Relaxed structures from a DFT study of interstitial H near the interface of orthorhombic HfO2(100) on amorphous SiO2

They can include metastable forms and reference structures, such as a clean host or a free molecule. Learned potentials proposed many of the starting structures, and made any amorphous part.

A periodic cell (HHf50O174Si37, net moment 1 μB), relaxed in r2SCAN:
262
Lattice="11.2608 0 0 0.0512 11.2991 0 0 0 25.829" pbc="T T T"
O 9.633 7.982 0.049
O 11.171 10.244 0.04
O 6.762 0.985 0.172
O 9.293 1.895 0.244
O 2.848 6.019 0.179
O 4.914 7.665 0.175
O 0.311 6.757 0.335
O 7.24 8.796 0.251
O 2.463 10.935 0.378
O 4.841 4.109 0.642
Hf 2.418 1.868 0.94
Hf 9.067 4.087 0.879
Hf 1.037 4.939 0.915
Hf 3.547 9.32 1.079
Hf 11.243 8.586 1.188
Hf 5.93 2.67 1.329
Hf 4.599 5.948 1.258
Hf 6.848 10.572 1.321
Hf 10.453 0.643 1.422
Hf 8.187 7.332 1.477
O 8.816 10.754 1.744
O 4.219 1.536 1.771
O 10.878 3.606 1.767
O 6.542 6.137 1.852
O 1.857 8.408 1.881
O 7.654 3.325 2.401
O 2.019 3.436 2.43
O 5.255 10.065 2.393
O 0.976 1.106 2.453
O 9.014 5.487 2.457
O 4.168 7.875 2.614
O 9.904 7.926 2.588
O 6.467 1.001 2.746
O 11.025 10.208 2.671
O 3.388 5.561 2.761
O 0.766 6.077 2.947
O 7.44 8.871 2.881
O 2.997 10.649 3.036
O 9.775 1.626 3.12
O 5.296 3.725 3.221
Hf 4.567 0.499 3.591
Hf 0.241 2.849 3.596
Hf 7.188 5.227 3.622
Hf 2.421 7.303 3.596
Hf 9.261 9.704 3.698
Hf 7.941 1.825 4.016
H 5.71 3.309 3.994
Hf 10.257 6.307 3.997
Hf 5.643 8.554 3.957
Hf 1.256 10.853 3.986
Hf 3.307 4.058 4.072
O 3.434 1.942 4.464
O 10.286 4.206 4.502
O 5.81 6.499 4.484
O 1.246 8.738 4.499
O 8.089 11.09 4.547
O 0.494 1.301 5.023
O 7.25 3.591 5.045
O 5.049 10.319 5.014
O 2.693 5.823 5.148
O 9.513 8.112 5.052
O 1.631 3.542 5.237
O 8.497 5.802 5.228
O 3.924 8.053 5.224
O 6.136 1.326 5.308
O 10.684 10.351 5.252
O 4.614 4.228 5.736
O 0.142 6.511 5.729
O 6.926 8.801 5.661
O 2.443 11.039 5.738
O 9.111 2.029 5.769
Hf 2.287 1.789 6.283
Hf 9.078 4.07 6.295
Hf 4.557 6.319 6.254
Hf 0.071 8.602 6.251
Hf 6.82 10.875 6.26
Hf 10.316 0.634 6.604
Hf 8.09 7.414 6.581
Hf 3.639 9.637 6.601
Hf 5.836 2.88 6.689
Hf 1.342 5.136 6.674
O 6.399 6.194 7.098
O 1.913 8.51 7.126
O 4.106 1.733 7.192
O 10.89 3.96 7.176
O 8.631 10.787 7.163
O 0.824 1.131 7.594
O 9.864 7.934 7.632
O 5.398 10.207 7.638
O 7.615 3.43 7.719
O 3.15 5.64 7.697
O 8.745 5.672 7.828
O 4.272 7.942 7.831
O 10.994 10.175 7.804
O 6.498 1.16 7.949
O 1.978 3.378 7.922
O 7.497 8.522 8.326
O 9.735 1.735 8.429
O 5.239 3.94 8.436
O 0.762 6.244 8.356
O 3.068 10.766 8.375
Hf 4.721 0.639 8.944
Hf 0.181 2.875 8.943
Hf 6.926 5.207 8.899
Hf 2.507 7.408 8.864
Hf 9.188 9.707 8.861
Hf 1.217 10.786 9.136
Hf 10.162 6.408 9.174
Hf 7.899 1.922 9.34
Hf 3.406 4.033 9.337
Hf 5.68 8.674 9.277
O 1.205 8.73 9.645
O 5.671 6.576 9.675
O 10.267 4.331 9.819
O 8.218 11.211 9.937
O 3.507 1.95 9.971
O 0.62 1.22 10.103
O 2.711 5.821 10.248
O 9.556 8.146 10.22
O 5.128 10.431 10.242
O 10.66 10.345 10.339
O 7.268 3.707 10.398
O 8.373 5.959 10.384
O 3.864 8.171 10.509
O 6.147 1.453 10.597
O 1.588 3.535 10.605
O 4.622 4.29 11.047
O 11.251 6.545 11.015
O 6.964 8.914 10.952
O 9.104 2.198 11.149
O 2.246 10.813 11.106
Hf 4.442 6.385 11.425
Hf 0.131 8.64 11.422
Hf 2.168 1.554 11.495
Hf 9.006 4.265 11.481
Hf 6.713 10.926 11.642
Hf 9.961 0.412 11.665
Hf 1.229 5.263 11.838
Hf 8.208 7.54 11.83
Hf 5.891 3.044 12.089
O 6.359 6.332 12.144
O 1.823 8.209 12.281
Hf 3.347 9.48 12.281
O 10.814 3.983 12.498
O 0.288 1.478 12.609
O 8.447 11.027 12.562
O 3.011 5.791 12.816
O 3.479 0.999 12.926
O 9.874 8.161 12.869
O 10.979 10.29 12.916
O 8.763 5.789 12.969
O 6.096 1.26 13.102
O 4.605 7.722 13.144
O 5.179 10.348 13.057
O 1.905 3.277 13.229
O 7.459 3.784 13.206
Si 0.291 2.875 13.398
O 7.277 8.24 13.537
O 4.546 3.411 13.576
Si 6.085 7.2 13.557
Si 4.795 0.507 13.751
O 0.8 5.84 13.764
Si 10.324 9.258 14.001
Si 7.804 5.131 14.128
O 2.726 9.852 14.154
Si 2.283 6.108 14.306
Si 3.163 3.498 14.362
O 6.466 5.98 14.604
O 0.332 8.698 14.816
O 11.031 2.703 14.868
O 9.194 9.598 15.109
O 2.885 4.869 15.162
O 2.566 7.423 15.173
Si 1.906 8.908 15.158
O 4.76 0.674 15.378
O 2.834 2.326 15.439
O 8.694 4.961 15.462
O 0.395 0.29 15.956
Si 11.044 1.761 16.179
Si 4.08 1.821 16.335
O 9.502 7.338 16.413
O 5.008 3.162 16.505
O 9.483 1.563 16.554
Si 9.202 8.927 16.6
Si 9.396 5.754 16.7
O 1.833 9.511 16.681
O 10.789 4.996 17.04
Si 0.594 10.451 17.128
O 7.458 3.084 17.24
O 0.557 2.609 17.318
O 7.776 9.126 17.4
O 10.444 9.652 17.376
Si 6.006 3.587 17.705
O 3.657 1.383 17.844
Si 8.644 2.163 17.793
Si 11.037 3.789 18.109
O 6.071 5.157 18.127
O 8.61 5.562 18.084
O 0.925 11.272 18.486
O 7.988 0.938 18.604
O 9.672 3.077 18.663
Si 7.056 8.893 18.864
O 5.549 2.743 19.005
Si 7.318 5.796 18.986
O 5.437 9.03 19.136
Si 4.24 1.845 19.305
O 0.641 4.298 19.347
O 7.297 7.366 19.289
O 1.236 6.884 19.672
Si 8.394 0.093 19.915
O 7.76 9.935 19.881
Si 0.313 10.93 19.942
O 10.025 11.274 19.988
O 4.706 0.536 20.102
O 0.499 9.349 20.09
O 3.28 2.66 20.349
O 7.464 5.046 20.405
Si 1.134 5.421 20.364
O 3.05 8.724 20.358
Si 1.522 8.218 20.553
Si 4.658 8.765 20.558
O 2.611 5.097 20.904
O 0.961 0.468 21.115
O 5.071 4.362 21.146
O 7.942 0.93 21.195
O 5.14 7.409 21.306
Si 3.562 3.906 21.386
Si 4.676 0.164 21.681
Si 6.562 4.616 21.672
O 0.159 5.509 21.66
O 5.051 9.894 21.659
O 1.09 7.915 22.09
O 3.249 0.422 22.328
O 7.188 3.264 22.273
Si 7.213 1.664 22.395
Si 1.683 0.668 22.529
O 5.726 1.053 22.526
O 6.46 5.767 22.811
Si 0.436 6.612 22.822
Si 5.424 7.017 22.858
O 3.397 3.675 22.989
O 1.409 2.147 23.127
O 4.051 6.68 23.632
O 1.232 10.89 23.642
O 8.078 1.355 23.734
O 10.337 6.799 23.666
O 6.14 8.228 23.69
O 1.584 6.183 23.862
Si 2.535 2.857 24.097
Si 2.787 6.956 24.646
O 3.353 1.767 24.943
O 2.611 8.485 25.136
Si 7.908 1.85 25.235
Si 5.874 8.69 25.198
Si 1.158 11.074 25.229
Si 10.105 6.452 25.251
O 1.885 3.592 25.448
O 10.614 4.785 25.46
O 7.367 3.344 25.583
O 5.209 10.106 25.616
O 0.618 1.252 25.741
O 8.564 5.887 25.764

A periodic cell (HHf50O174Si37, charge -1), relaxed in r2SCAN:
262
Lattice="11.2608 0 0 0.0512 11.2991 0 0 0 25.829" pbc="T T T"
O 11.171 10.261 0.033
O 9.639 7.988 0.067
O 6.758 0.981 0.179
O 9.294 1.894 0.216
O 2.845 6.015 0.169
O 4.908 7.647 0.167
O 0.324 6.767 0.32
O 7.241 8.773 0.264
O 2.469 10.933 0.38
O 4.823 4.088 0.642
Hf 2.422 1.877 0.949
Hf 9.071 4.08 0.852
Hf 1.029 4.954 0.941
Hf 3.558 9.322 1.096
Hf 11.246 8.595 1.178
Hf 5.928 2.664 1.344
Hf 4.592 5.933 1.258
Hf 6.86 10.548 1.326
Hf 10.462 0.669 1.418
Hf 8.187 7.307 1.546
O 10.895 3.558 1.737
O 8.837 10.792 1.729
O 4.219 1.519 1.769
O 6.528 6.125 1.844
O 1.864 8.404 1.873
O 7.652 3.319 2.403
O 2.024 3.432 2.44
O 9.071 5.434 2.405
O 5.243 10.049 2.376
O 0.991 1.11 2.454
O 4.171 7.851 2.617
O 9.936 7.956 2.601
O 11.041 10.229 2.662
O 6.471 0.986 2.756
O 3.37 5.545 2.752
O 7.45 8.991 2.847
O 0.749 6.072 2.929
O 2.998 10.635 3.032
O 9.778 1.627 3.13
O 5.274 3.698 3.217
Hf 4.575 0.474 3.59
Hf 0.233 2.859 3.595
Hf 7.221 5.28 3.617
Hf 2.4 7.286 3.58
Hf 9.275 9.731 3.679
Hf 5.701 8.477 3.941
Hf 7.936 1.834 4.013
H 5.751 3.365 3.998
Hf 10.161 6.334 3.98
Hf 1.264 10.859 3.982
Hf 3.311 4.045 4.07
O 3.426 1.921 4.464
O 10.272 4.188 4.508
O 5.763 6.439 4.497
O 1.257 8.742 4.498
O 8.11 11.102 4.566
O 0.497 1.305 5.025
O 5.071 10.295 5.002
O 7.238 3.587 5.056
O 2.691 5.818 5.145
O 9.503 8.148 5.075
O 1.632 3.541 5.243
O 3.935 8.042 5.229
O 10.702 10.358 5.249
O 6.132 1.315 5.314
O 8.509 5.772 5.283
O 0.128 6.519 5.723
O 6.922 8.782 5.67
O 2.452 11.035 5.742
O 9.106 2.02 5.779
O 4.598 4.208 5.753
Hf 0.075 8.594 6.234
Hf 6.822 10.862 6.243
Hf 2.29 1.787 6.275
Hf 9.085 4.05 6.302
Hf 4.55 6.308 6.252
Hf 10.318 0.626 6.594
Hf 8.101 7.409 6.578
Hf 3.653 9.621 6.577
Hf 5.841 2.876 6.679
Hf 1.327 5.147 6.654
O 6.396 6.196 7.107
O 1.916 8.503 7.127
O 4.107 1.729 7.197
O 10.896 3.96 7.184
O 8.632 10.782 7.171
O 0.822 1.128 7.592
O 9.869 7.933 7.645
O 5.399 10.203 7.635
O 7.613 3.428 7.732
O 3.138 5.638 7.699
O 8.743 5.669 7.85
O 4.272 7.941 7.842
O 10.997 10.171 7.803
O 1.98 3.373 7.926
O 6.501 1.155 7.956
O 7.5 8.522 8.337
O 9.736 1.737 8.436
O 5.238 3.943 8.44
O 0.759 6.243 8.36
O 3.071 10.761 8.377
Hf 4.716 0.634 8.931
Hf 0.184 2.875 8.938
Hf 6.924 5.21 8.894
Hf 2.503 7.407 8.855
Hf 9.194 9.705 8.855
Hf 1.22 10.784 9.124
Hf 10.161 6.411 9.174
Hf 7.897 1.923 9.336
Hf 3.404 4.037 9.323
Hf 5.68 8.675 9.271
O 5.671 6.579 9.686
O 1.207 8.73 9.651
O 10.272 4.331 9.827
O 3.513 1.95 9.974
O 8.23 11.213 9.954
O 0.63 1.218 10.098
O 2.713 5.822 10.25
O 9.555 8.148 10.231
O 5.136 10.431 10.24
O 10.666 10.346 10.338
O 7.266 3.709 10.405
O 8.373 5.961 10.394
O 3.864 8.173 10.523
O 6.151 1.455 10.603
O 1.587 3.535 10.609
O 11.254 6.549 11.02
O 6.96 8.914 10.966
O 4.62 4.29 11.051
O 2.253 10.813 11.109
O 9.102 2.201 11.155
Hf 4.444 6.384 11.424
Hf 0.13 8.644 11.419
Hf 2.171 1.554 11.485
Hf 9.007 4.267 11.479
Hf 6.714 10.928 11.64
Hf 9.949 0.412 11.655
Hf 1.23 5.263 11.831
Hf 8.207 7.541 11.831
Hf 5.892 3.046 12.079
O 6.361 6.328 12.152
O 1.817 8.217 12.296
Hf 3.347 9.477 12.274
O 10.813 3.987 12.501
O 0.284 1.478 12.602
O 8.444 11.029 12.574
O 3.007 5.795 12.817
O 3.473 1.008 12.933
O 9.873 8.162 12.874
O 10.975 10.296 12.915
O 8.764 5.789 12.976
O 6.092 1.263 13.106
O 5.174 10.351 13.057
O 1.904 3.28 13.229
O 7.456 3.782 13.212
O 4.605 7.718 13.155
Si 0.291 2.874 13.39
O 4.547 3.415 13.58
Si 6.085 7.197 13.563
O 7.278 8.236 13.55
Si 4.79 0.511 13.748
O 0.796 5.843 13.764
Si 10.321 9.265 13.997
Si 7.802 5.13 14.127
O 2.731 9.855 14.16
Si 2.277 6.113 14.303
Si 3.161 3.504 14.356
O 6.466 5.977 14.613
O 0.326 8.712 14.824
O 11.034 2.705 14.864
O 9.19 9.604 15.108
O 2.882 4.873 15.161
O 2.555 7.425 15.179
Si 1.904 8.914 15.158
O 4.756 0.677 15.379
O 2.831 2.336 15.44
O 8.693 4.96 15.464
O 0.395 0.295 15.955
Si 11.047 1.767 16.175
Si 4.076 1.826 16.331
O 9.497 7.342 16.418
O 5.009 3.164 16.506
O 9.486 1.569 16.553
Si 9.199 8.933 16.597
Si 9.393 5.756 16.698
O 1.829 9.516 16.686
O 10.788 5.002 17.042
Si 0.59 10.456 17.127
O 7.459 3.083 17.244
O 0.557 2.616 17.316
O 7.771 9.132 17.396
O 10.438 9.658 17.376
Si 6.006 3.586 17.706
O 3.651 1.392 17.841
Si 8.647 2.164 17.793
Si 11.038 3.794 18.109
O 6.069 5.157 18.126
O 8.609 5.559 18.083
O 0.913 11.288 18.483
O 7.995 0.936 18.602
O 9.673 3.079 18.664
Si 7.051 8.894 18.859
O 5.548 2.74 19.004
Si 7.316 5.797 18.984
O 5.433 9.026 19.134
Si 4.235 1.848 19.303
O 0.637 4.303 19.349
O 7.299 7.368 19.279
O 1.24 6.885 19.673
Si 8.391 0.092 19.917
O 7.754 9.935 19.878
Si 0.313 10.936 19.942
O 10.021 11.262 19.996
O 4.697 0.531 20.09
O 0.514 9.355 20.07
O 3.28 2.663 20.349
O 7.461 5.05 20.403
Si 1.13 5.424 20.371
O 3.054 8.717 20.368
Si 1.521 8.22 20.555
Si 4.663 8.762 20.563
O 2.605 5.094 20.908
O 0.952 0.476 21.117
O 5.068 4.365 21.14
O 7.935 0.929 21.193
O 5.155 7.409 21.307
Si 3.561 3.907 21.393
Si 4.669 0.165 21.673
Si 6.558 4.617 21.671
O 0.15 5.52 21.659
O 5.058 9.898 21.653
O 1.066 7.928 22.084
O 3.24 0.417 22.311
O 7.189 3.262 22.259
Si 7.205 1.665 22.395
Si 1.678 0.678 22.533
O 5.713 1.065 22.509
O 6.46 5.763 22.811
Si 0.427 6.621 22.829
Si 5.427 7.017 22.865
O 3.402 3.675 22.993
O 1.412 2.162 23.118
O 4.048 6.678 23.621
O 1.233 10.9 23.643
O 8.06 1.35 23.732
O 10.331 6.808 23.671
O 6.147 8.222 23.693
O 1.592 6.191 23.843
Si 2.533 2.865 24.109
Si 2.787 6.961 24.647
O 3.348 1.761 24.935
O 2.613 8.489 25.124
Si 7.894 1.845 25.238
Si 5.881 8.672 25.21
Si 1.167 11.079 25.234
Si 10.097 6.466 25.264
O 1.892 3.601 25.455
O 10.621 4.797 25.463
O 7.353 3.339 25.576
O 5.214 10.091 25.609
O 0.634 1.262 25.735
O 8.562 5.893 25.759

A periodic cell (HHf50O174Si37, net moment 1 μB), relaxed in r2SCAN:
262
Lattice="11.2608 0 0 0.0512 11.2991 0 0 0 25.829" pbc="T T T"
O 9.63 7.992 0.003
O 11.149 10.241 0.027
O 6.694 1.091 0.133
O 2.857 6.029 0.172
O 4.922 7.652 0.216
O 9.259 1.918 0.298
O 0.322 6.774 0.327
O 7.224 8.855 0.269
O 4.844 4.156 0.42
O 2.436 10.93 0.385
Hf 2.396 1.853 0.944
Hf 9.06 4.126 0.947
Hf 1.072 4.963 0.947
Hf 3.537 9.309 1.084
Hf 11.238 8.593 1.181
Hf 6.796 10.704 1.248
Hf 5.867 2.802 1.346
Hf 4.605 5.887 1.29
Hf 10.42 0.626 1.429
Hf 8.187 7.394 1.403
O 8.748 10.715 1.744
O 4.216 1.602 1.779
O 10.851 3.698 1.84
O 6.543 6.196 1.873
O 1.84 8.432 1.882
O 0.945 1.102 2.446
O 7.662 3.328 2.401
O 2.004 3.408 2.425
O 5.314 10.06 2.394
O 8.848 5.597 2.574
O 4.145 7.891 2.638
O 9.885 7.913 2.551
O 6.459 1.022 2.712
O 3.213 5.578 2.669
O 10.992 10.204 2.666
O 0.71 6.115 2.945
O 5.284 3.991 3.035
O 7.475 8.631 2.998
O 3.014 10.676 3.021
O 9.766 1.626 3.112
Hf 4.593 0.522 3.601
Hf 0.256 2.85 3.61
Hf 7.021 5.104 3.633
Hf 2.401 7.313 3.594
Hf 9.237 9.673 3.704
Hf 7.919 1.805 4.001
Hf 3.408 4.061 4.012
Hf 10.258 6.284 4.012
Hf 5.63 8.567 3.958
Hf 1.257 10.851 3.973
O 3.46 1.961 4.444
O 10.286 4.228 4.519
O 5.773 6.494 4.481
O 1.231 8.754 4.493
O 8.053 11.057 4.519
O 0.502 1.296 5.014
O 7.293 3.54 5.014
O 9.524 8.091 5.043
O 5.037 10.326 5.014
O 2.7 5.827 5.112
O 1.655 3.546 5.213
O 8.404 5.825 5.204
O 3.896 8.071 5.227
O 10.666 10.35 5.243
O 6.141 1.315 5.299
O 4.596 4.247 5.721
O 0.144 6.511 5.735
O 6.912 8.806 5.677
O 2.444 11.049 5.72
O 9.12 2.017 5.76
Hf 4.476 6.352 6.241
Hf 2.3 1.806 6.268
Hf 9.045 4.075 6.281
Hf 0.073 8.611 6.252
Hf 6.815 10.879 6.269
Hf 10.322 0.636 6.602
Hf 8.102 7.442 6.576
Hf 3.629 9.655 6.606
Hf 5.865 2.913 6.664
H 6.547 4.928 6.662
Hf 1.331 5.113 6.655
O 6.345 6.332 7.13
O 1.906 8.512 7.122
O 8.637 10.776 7.15
O 4.106 1.753 7.187
O 10.869 3.952 7.168
O 0.839 1.133 7.583
O 9.869 7.931 7.629
O 5.39 10.201 7.635
O 3.13 5.637 7.68
O 7.699 3.347 7.778
O 8.701 5.678 7.813
O 4.248 7.944 7.835
O 11.003 10.171 7.798
O 6.499 1.147 7.941
O 1.968 3.381 7.917
O 7.503 8.537 8.333
O 9.759 1.678 8.448
O 0.752 6.231 8.351
O 3.066 10.774 8.367
O 5.249 3.923 8.45
Hf 4.726 0.645 8.931
Hf 0.174 2.863 8.935
Hf 6.922 5.17 8.92
Hf 2.49 7.4 8.866
Hf 9.194 9.709 8.858
Hf 1.218 10.79 9.133
Hf 10.152 6.393 9.165
Hf 7.906 1.899 9.346
Hf 3.404 4.014 9.337
Hf 5.678 8.666 9.271
O 1.203 8.73 9.643
O 5.681 6.56 9.677
O 10.254 4.318 9.81
O 8.212 11.186 9.941
O 3.507 1.946 9.971
O 0.629 1.217 10.102
O 2.714 5.81 10.239
O 9.552 8.137 10.214
O 5.13 10.426 10.228
O 10.663 10.341 10.337
O 7.261 3.7 10.416
O 8.371 5.945 10.382
O 3.864 8.158 10.508
O 6.147 1.444 10.596
O 1.588 3.529 10.605
O 4.619 4.279 11.049
O 11.246 6.535 11.002
O 6.946 8.898 10.959
O 2.253 10.808 11.105
O 9.104 2.188 11.154
Hf 4.443 6.373 11.423
Hf 0.123 8.631 11.416
Hf 2.17 1.548 11.497
Hf 9.007 4.255 11.486
Hf 6.706 10.914 11.639
Hf 9.959 0.402 11.668
Hf 1.228 5.257 11.833
Hf 8.202 7.531 11.827
Hf 5.89 3.035 12.096
O 6.358 6.318 12.146
O 1.816 8.196 12.274
Hf 3.343 9.465 12.275
O 10.816 3.975 12.493
O 0.288 1.47 12.608
O 8.443 11.015 12.559
O 3.009 5.784 12.813
O 3.478 1.003 12.932
O 9.869 8.154 12.865
O 10.979 10.281 12.912
O 8.761 5.78 12.968
O 6.094 1.249 13.104
O 4.604 7.711 13.144
O 5.17 10.341 13.053
O 1.902 3.269 13.236
O 7.461 3.773 13.214
Si 0.288 2.867 13.398
O 7.276 8.228 13.539
O 4.546 3.409 13.581
Si 6.083 7.188 13.559
Si 4.791 0.499 13.753
O 0.797 5.835 13.759
Si 10.321 9.251 13.998
Si 7.804 5.125 14.13
O 2.719 9.844 14.145
Si 2.279 6.102 14.302
Si 3.161 3.492 14.366
O 6.465 5.971 14.607
O 0.327 8.689 14.814
O 11.01 2.696 14.862
O 9.193 9.602 15.104
O 2.881 4.865 15.162
O 2.561 7.418 15.169
Si 1.901 8.902 15.153
O 4.758 0.665 15.381
O 2.838 2.324 15.448
O 8.699 4.964 15.462
O 0.395 0.294 15.95
Si 11.04 1.762 16.18
Si 4.085 1.815 16.341
O 9.494 7.347 16.414
O 5.02 3.153 16.504
O 9.485 1.557 16.579
Si 9.2 8.938 16.599
Si 9.398 5.762 16.699
O 1.831 9.511 16.674
O 10.795 5.012 17.038
Si 0.597 10.455 17.122
O 0.561 2.619 17.306
O 7.468 3.09 17.254
O 7.776 9.149 17.398
O 10.445 9.659 17.373
Si 6.01 3.591 17.706
Si 8.654 2.174 17.815
O 3.667 1.384 17.853
Si 11.052 3.802 18.102
O 6.069 5.164 18.116
O 8.612 5.567 18.082
O 0.936 11.28 18.477
O 7.993 0.966 18.646
O 9.689 3.095 18.669
Si 7.062 8.911 18.864
O 5.548 2.758 19.011
Si 7.315 5.807 18.975
O 5.448 9.06 19.154
Si 4.245 1.854 19.315
O 0.671 4.309 19.33
O 7.292 7.377 19.268
O 1.261 6.894 19.67
Si 8.414 0.097 19.936
O 7.786 9.937 19.885
Si 0.333 10.938 19.937
O 10.047 11.286 19.989
O 4.718 0.55 20.119
O 0.519 9.357 20.08
O 3.283 2.667 20.358
O 7.458 5.064 20.396
Si 1.157 5.428 20.355
O 3.067 8.733 20.384
Si 1.536 8.226 20.556
Si 4.676 8.786 20.578
O 2.63 5.108 20.906
O 0.989 0.471 21.109
O 7.975 0.901 21.242
O 5.078 4.357 21.172
O 5.174 7.43 21.318
Si 3.566 3.909 21.4
O 0.176 5.509 21.647
Si 4.688 0.185 21.701
Si 6.575 4.624 21.672
O 5.062 9.914 21.683
O 1.081 7.923 22.087
O 7.223 3.273 22.25
O 3.26 0.448 22.348
Si 7.236 1.677 22.41
Si 1.689 0.68 22.533
O 5.743 1.077 22.538
O 6.481 5.773 22.814
Si 0.446 6.608 22.814
Si 5.445 7.022 22.866
O 3.383 3.68 23.002
O 1.394 2.157 23.13
O 4.065 6.691 23.627
O 1.229 10.9 23.642
O 10.343 6.769 23.659
O 6.156 8.221 23.721
O 8.093 1.409 23.762
O 1.597 6.193 23.854
Si 2.518 2.863 24.108
Si 2.804 6.957 24.644
O 3.315 1.749 24.944
O 2.631 8.487 25.139
Si 10.13 6.441 25.247
Si 5.854 8.686 25.222
Si 1.137 11.081 25.228
Si 7.896 1.933 25.25
O 1.872 3.59 25.468
O 10.623 4.789 25.495
O 7.402 3.434 25.599
O 5.181 10.112 25.605
O 0.579 1.25 25.749
O 8.584 5.898 25.799
